{"formula": "monoclinic Ga2O3", "case": "point defect C_O, threefold-coordinated O site with two tetrahedral Ga neighbors, +4 charge state, C displaced off-site (interstitial–vacancy-like), free-carrier scattering neglected, directionally averaged", "xc": "r²SCAN + T-matrix and Boltzmann transport", "remark": "this method missed its lab check on dopants that give free carriers; the defect's scattering is probably a little low; rough, as a distortion around the defect is nearly unstable", "lattice thermal conductivity at 300 K (1e17 defects/cm³) [W/(m K)]": 18.7, "lattice thermal conductivity at 300 K (1e18 defects/cm³) [W/(m K)]": 18.4, "lattice thermal conductivity at 300 K (1e19 defects/cm³) [W/(m K)]": 16.3, "lattice thermal conductivity at 300 K (1e20 defects/cm³) [W/(m K)]": 9.57, "lattice thermal conductivity at 300 K (1e21 defects/cm³) [W/(m K)]": 4.04}
{"formula": "diamond (C)", "case": "point defect Ni_C, q = +1, 1 unpaired spin, defect density 1e20 cm⁻³, without phonon-carrier scattering", "xc": "r²SCAN + T-matrix and Boltzmann transport", "remark": "this method missed its lab check on dopants that give free carriers; leaves out scattering by the defect's spin or reorientation; rough, as its spin state depends on the k-points; rough, as a distortion around the defect is nearly unstable", "lattice thermal conductivity at 300 K (free paths limited by boundaries to 20 nm) [W/(m K)]": 59.8, "lattice thermal conductivity at 300 K (free paths limited by boundaries to 100 nm) [W/(m K)]": 149, "lattice thermal conductivity at 300 K (free paths limited by boundaries to 1000 nm) [W/(m K)]": 245}